Formula	Symmetry	System	Functional	Compression modulus [GPa]	lab value
strontium lutetium tantalum oxide Sr2LuTaO6	Fm-3m	-	DFT (r2SCAN)	161	-
α-quartz-type AlPO4	-	-	DFT (r2SCAN)	33	bulk modulus 36 GPa (berlinite, single crystal, isothermal, pressure derivative assumed 4, static compression)
BaMgSn	P4/nmm	-	DFT (r2SCAN)	33	-
scandium cobalt carbide ScCo3C	Pm-3m	spin-unpolarized	DFT (r2SCAN)	230	-
lanthanum magnesium molybdenum oxide La2MgMoO6	P-1	-	r²SCAN+U	152	-
tungsten oxide WO2	Pmn2_1	-	DFT (r2SCAN)	204	-
TlPb2SbTe4	R-3m	-	DFT (r2SCAN)	33	-
Li2EuBe2Ge2	R-3m	-	r²SCAN+rVV10	57	-